A surface Al atom (bonded to 5 O, and to N of the adsorbate; 1.9 Å below the adsorbate-free surface's top heavy atom) beside intact adsorbed tBuNH2 on a-Al2O3 with OH coverage of 7.2 nm⁻² (coverage = 0.90/nm2) was studied in HSE06 ΔSCF on r²SCAN+rVV10 geometries (remark: one small patch, and a learned potential made the glass; the surface is metastable, as it has a lower form), where its core-level Al 2p3/2 binding-energy shift (relative to the substrate's own line) equals 0.65 eV. [Ru(NH3)5(OH)]⁺ dissolved in water (S = 0 state in an octahedral environment) was studied in B3LYP-D4/C-PCM with 12 explicit outer waters, where its mean bond length from Ru to ammonia equals 2.151 Å, its mean bond length from Ru to hydroxide equals 2.191 Å, its number of hydrogen bonds donated to the outer waters equals 6 and its number of hydrogen bonds accepted from the outer waters equals 2. Within ωB97M-V without VV10//ωB97X-D3(BJ), gaseous InCl3(NMe3) (name: trichloro(trimethylamine)indium) (remark: not checked against measurements) is found to have a mean static electronic polarizability of 18.2 Å³. the WF6···SiCl3 pre-reaction complex for gas-phase abstraction leading to WF5 + SiCl3F (spin multiplicity 2) was studied in ωB97X-D3(BJ), where its entropy at 298 K and 1 bar relative to the separated reactants equals -120.4 J/(mol K), its total Hirshfeld charge on the first reactant's atoms equals 0.00 e and its net spin population on the first reactant's atoms equals 0.01.